crystal	space group	functional	result
LuCm(PO₄)₂	No. 119	r²SCAN shifted to the HSE06 gap	n∞ 1.76; electronic contribution to the dielectric constant 3.12; refractive index at 589 nm 1.78; long-wavelength refractive-index anisotropy 0.065; Δn at 589 nm 0.067; Abbe value 73
Bi₄La₅Te	No. 71	r²SCAN+rVV10	product of resistivity and electron mean free path along the least favourable axis 47.3 ×10⁻¹⁶ Ω m²
GaCuPdLa	No. 160	r2SCAN meta-GGA	width of the hyperbolic frequency range 0.00 eV; average imaginary part of the interband relative permittivity (800–2500 nm) 33
V₃Ca₅O₁₂	No. 62	r²SCAN+U	magnetization M 0.1 Bohr magnetons per atom